DFT results

## amorphous SiO$_2$ with 4.1 OH/nm², reaction [C2H3O2]* + HfCp2Me2 → Me* + [C2H3O2]Hf(C5H5)2Me (HfCp2Me2 = bis(cyclopentadienyl)dimethylhafnium) at a full inhibitor layer of acetic acid (bound by AcOH + OH* → C2H3O2* + H2O; 3.4 per nm²), in-plane cell area 1.45 nm²
r²SCAN+rVV10 results
remark: not checked against measurements; a higher saddle may lie on the way; an unconfirmed saddle; one patch of a glass that a learned potential made; the slab has a lower form
TS energy relative to separated reactants: 0.30 eV
activation barrier relative to the adsorbed state: 1.10 eV

## a-Si$_3$N$_4$ with 4.3 NH$_2$/nm² and 4.3 NH/nm², reaction Ru(dmbd)(CO)3 → RuC9H10O3(NH2)* (in which the surface's Si-N bond parts, with what it took from the surface in brackets; Ru(dmbd)(CO)3 = tricarbonyl(2,3-dimethylbutadiene)ruthenium) at a full inhibitor layer of acetylacetone (enol) (bound by Hacac + NH2* → C5H7O2* + NH3; 3.4 per nm²), in-plane cell area 1.16 nm²
HSE06-D3(BJ)//r²SCAN+rVV10 results
remark: not checked against measurements; from a constrained structure, not a true saddle; its edge-sharing tetrahedra may be unusually reactive; one patch of a glass that a learned potential made; other bonds change too; the slab has a lower form
TS energy relative to separated reactants: 3.62 eV
activation barrier relative to the adsorbed state: 4.23 eV
inhibitor-induced shift in transition-state energy (inhibited minus uninhibited surface, each at its best site): 2.71 eV

## clean C54-TiSi$_2$(001), reaction HfCl4 → HfCl3* + Cl* at a full inhibitor layer of butanethiol (bound by BuSH → C4H9S* + H*; 5.1 per nm²), in-plane cell area 1.57 nm²
r²SCAN+rVV10 results
remark: not checked against measurements; an unconfirmed saddle; the inhibitors move aside, over an unknown barrier; the slab has a lower form
TS energy relative to separated reactants: 1.80 eV
activation barrier relative to the adsorbed state: 2.19 eV
inhibitor-induced shift in transition-state energy (inhibited minus uninhibited surface, each at its best site): 5.19 eV

## clean (0001) surface of ruthenium, reaction RuCp2 → C10H9Ru* + H* (by C-H scission; RuCp2 = bis(cyclopentadienyl)ruthenium) at a full inhibitor layer of butylphosphonic acid (bound by BuPO3H2 → PC4H10O3* + ½ H2; 5.7 per nm²), in-plane cell area 1.57 nm²
rev-vdW-DF2//r²SCAN+rVV10 results
remark: not checked against measurements; a structure isn't fully relaxed; an inhibitor lifts off the surface, over an unknown barrier; from a constrained structure, not a true saddle; includes a rearrangement of the surface; the inhibitors move aside, over an unknown barrier; the reference layer relaxed to a lower form
TS energy relative to separated reactants: 4.54 eV
activation barrier relative to the adsorbed state: 5.03 eV
inhibitor-induced shift in transition-state energy (inhibited minus uninhibited surface, each at its best site): 6.25 eV

## amorphous HfO2 with 6.7 OH per nm², reaction O-H* + MoCl5 → O-MoCl4* + HCl at a full inhibitor layer of (dimethylamino)trimethylsilane (bound by SiMe3(NMe2) + H* → SiC3H9* + C2H7N; 2.5 per nm²), less one molecule per cell,, 1.19 nm² cell
rev-vdW-DF2//r²SCAN+rVV10 results
remark: not checked against measurements; from a constrained structure, not a true saddle; one patch of a glass that a learned potential made; the true top may be higher
TS energy relative to separated reactants: -0.02 eV
activation barrier relative to the adsorbed state: 1.80 eV
inhibitor-induced shift in transition-state energy (inhibited minus uninhibited surface, each at its best site): 1.61 eV

## clean (111) surface of platinum, reaction MoO2Cl2 → MoO2Cl* + Cl* at a full inhibitor layer of trimethoxy(propyl)silane (bound by Si(nPr)(OMe)3 → SiC6H15O3* + ½ H2; 1.8 per nm²), less one molecule per cell,, in-plane cell area 1.67 nm²
optB88-vdW//r²SCAN+rVV10 results
remark: not checked against measurements; an unconfirmed saddle
TS energy relative to separated reactants: -1.80 eV
inhibitor-induced shift in transition-state energy (inhibited minus uninhibited surface, each at its best site): -0.69 eV

## bare W(110), reaction Mo(PhEt)2 → C16H19Mo* + H* (by C-H scission; Mo(PhEt)2 = bis(ethylbenzene)molybdenum) at a full inhibitor layer of bis(dimethylamino)dimethylsilane (bound by SiMe2(NMe2)2 → SiC4H12N* + C2H6N*; 1.3 per nm²), 1.48 nm² cell
rev-vdW-DF2//r²SCAN+rVV10 results
remark: not checked against measurements; a structure isn't fully relaxed; the inhibitors move aside, over an unknown barrier
TS energy relative to separated reactants: 0.71 eV
inhibitor-induced shift in transition-state energy (inhibited minus uninhibited surface, each at its best site): 3.96 eV
reaction energy to the adsorbed products, relative to the separated reactants: -0.56 eV

## amorphous Al$_2$O$_3$ with 7.2 OH/nm², reaction Mo(CO)6 → Mo(CO)5* + CO at a full inhibitor layer of hexanethiol (bound by HexSH + OH* → C6H13S* + H2O; 4.5 per nm²), less one molecule per cell,, in-plane cell area 1.11 nm²
r²SCAN+rVV10 results
remark: not checked against measurements; from a constrained structure, not a true saddle; one patch of a glass that a learned potential made; the slab has a lower form
TS energy relative to separated reactants: 2.01 eV
activation barrier relative to the adsorbed state: 2.56 eV

## bare TiN(100) surface, reaction [C6H13S]* + MoO2Cl2 → Cl* + [C6H13S]MoO2Cl at a full inhibitor layer of hexanethiol (bound by HexSH → C6H13S* + ½ H2; 5.6 per nm²), in-plane cell area 1.78 nm²
r²SCAN+rVV10 results
remark: not checked against measurements; from a constrained structure, not a true saddle; the top may be a constrained point on the way into the layer
TS energy relative to separated reactants: 1.53 eV

## clean (111) surface of copper, reaction [C4H9S]* + Si2Cl6 → Cl* + [C4H9S]Si(SiCl3)Cl2 at a full inhibitor layer of butanethiol (bound by BuSH → C4H9S* + ½ H2; 6.1 per nm²), in-plane cell area 1.48 nm²
optB88-vdW//r²SCAN+rVV10 results
remark: not checked against measurements; a surface atom is drawn up, over an unknown barrier; an inhibitor lifts off the surface, over an unknown barrier; from a constrained structure, not a true saddle
TS energy relative to separated reactants: 2.18 eV
activation barrier relative to the adsorbed state: 2.74 eV

## amorphous Ta$_2$O$_5$ with 4.7 OH/nm², reaction [C6H5N]H* + Hf(NMe2)4 → [C6H5N]Hf(NMe2)3* + HNMe2 (Hf(NMe2)4 = tetrakis(dimethylamido)hafnium) at a full inhibitor layer of aniline (bound by aniline + OH* → C6H6N* + H2O; 3.9 per nm²), less one molecule per cell,, in-plane cell area 1.27 nm²
ωB97M-V//r²SCAN+rVV10 results
remark: not checked against measurements; from a constrained structure, not a true saddle; one patch of a glass that a learned potential made; the slab has a lower form; the true top may be higher
TS energy relative to separated reactants: -0.39 eV
activation barrier relative to the adsorbed state: 0.49 eV

## organosilicate glass (SiCOH) with one methyl group to each Si (modelled as Si22C22O33H66), reaction Si-CH3 + H2O → Si-OH + CH4 of one molecule with one Si-CH3 bond, at one 1.84 Å bond picked as typical, with the attacked Si bonded to 3 O and 1 C, and the leaving C to 3 H and 1 Si at angles of 109°, 112° and 112° to the bond
PBE0-D3(BJ) on r²SCAN+rVV10 geometries results
remark: barely checked against measurements; the glass is a bond-switching model; probably about 0.2 eV too low, to judge by coupled cluster on molecules
transition state energy E$_{TS}$ (referenced to the free gas and pristine glass): 1.90 eV
activation energy relative to the molecule's lowest-energy state next to the bond: 2.12 eV

## m-ZrO$_2$(-111) hydroxylated with 4.5 bridging OH nm⁻², reaction O-H* + Ru(EtCp)2 → O-Ru(EtCp)* + EtCpH (Ru(EtCp)2 = bis(ethylcyclopentadienyl)ruthenium) at a full inhibitor layer of bis(dimethylamino)dimethylsilane (bound by SiMe2(NMe2)2 + H* → SiC4H12N* + C2H7N; 2.3 per nm²), in-plane cell area 1.33 nm²
rev-vdW-DF2//r²SCAN+rVV10 results
remark: not checked against measurements; from a constrained structure, not a true saddle; the reference layer relaxed to a lower form
TS energy relative to separated reactants: 6.39 eV
activation barrier relative to the adsorbed state: 6.92 eV
inhibitor-induced shift in transition-state energy (inhibited minus uninhibited surface, each at its best site): 5.51 eV

## amorphous SiBCN with 8 at.% H (Si$_{28}$B$_{24}$N$_{54}$C$_8$H$_{10}$ model), reaction Si-C + NH3 → Si-NH2 + H-C of one molecule with one Si-C bond, at one 1.77 Å bond picked for a low transition state and for a low product, with the attacked Si bonded to 2 N and 1 C, and the leaving C to 1 B and 2 Si at angles of 110° and 117° to the bond
PBE0-D3(BJ) on r²SCAN+rVV10 geometries results
remark: barely checked against measurements; the glass is a bond-switching model; this glass's gap and easiest reactions may be those of defects; probably about 0.2 eV too low, to judge by coupled cluster on molecules; the attacked bond doesn't fully break
transition state energy E$_{TS}$ (referenced to the free gas and pristine glass): -0.50 eV
activation energy relative to the molecule's lowest-energy state next to the bond: 1.43 eV

## Cu$_2$O(100) slab with 5.6 bridge-bonded OH per nm² (native Cu oxide model), reaction O-H* + HfCl4 → O-HfCl3* + HCl at a full inhibitor layer of 3-hexyne (bound by hexyne + H* → C6H11*; 2.8 per nm²), less one molecule per cell,, in-plane cell area 1.43 nm²
rev-vdW-DF2//r²SCAN+rVV10 results
remark: not checked against measurements; an unconfirmed saddle; other bonds change too
TS energy relative to separated reactants: -0.83 eV
activation barrier relative to the adsorbed state: 0.13 eV
inhibitor-induced shift in transition-state energy (inhibited minus uninhibited surface, each at its best site): -0.31 eV

## amorphous TiO$_2$ with 4.1 OH/nm², reaction O-[C6H11]* + Hf(NMe2)4 → O-Hf(NMe2)3* + [C6H11]NMe2 (Hf(NMe2)4 = tetrakis(dimethylamido)hafnium) at a full inhibitor layer of 3-hexyne (bound by hexyne + H* → C6H11*; 2.7 per nm²), less one molecule per cell,, in-plane cell area 1.46 nm²
HSE06-D3(BJ)//r²SCAN+rVV10 results
remark: not checked against measurements; one patch of a glass that a learned potential made
TS energy relative to separated reactants: -0.17 eV
activation barrier relative to the adsorbed state: 0.76 eV
reaction energy to the adsorbed products, relative to the separated reactants: -2.23 eV
reaction energy from the separated reactants to the separated products: -1.52 eV

## a-Zn$_2$SiO$_4$, reaction Zn-O + H2O → Zn-OH + H-O of one molecule with one Zn-O bond, one representative scissile bond (1.9 Å), attacked Zn centre bound to 4 O, leaving-group O bound to 1 Si and 2 Zn at 113° and 119° to the scissile bond
rev-vdW-DF2 on r²SCAN+rVV10 geometries results
remark: barely checked against measurements; a learned potential made the glass; other bonds change too; probably about 0.2 eV too low, to judge by coupled cluster on molecules; the search is unsure in glasses with a metal; the attacked bond doesn't fully break; includes a lasting rearrangement of the glass; a higher saddle may lie on the way
transition state energy E$_{TS}$ (referenced to the free gas and pristine glass): 1.12 eV

## a-SiCN:H (39 at.% H, Si$_{36}$N$_{22}$C$_{28}$H$_{54}$), reaction Si-CH3 + NH3 → Si-NH2 + CH4 of one molecule with one Si-CH3 bond, one representative site, d(Si–C) = 1.87 Å, attacked Si bound to 2 N + 2 C, leaving C to 3 H + 1 Si, ∠Si–C–X = 110°, 111°, 113°
r²SCAN+rVV10 results
remark: barely checked against measurements; the glass is a bond-switching model; probably about 0.2 eV too low, to judge by coupled cluster on molecules
transition state energy E$_{TS}$ (referenced to the free gas and pristine glass): 2.03 eV
activation energy relative to the molecule's lowest-energy state next to the bond: 1.77 eV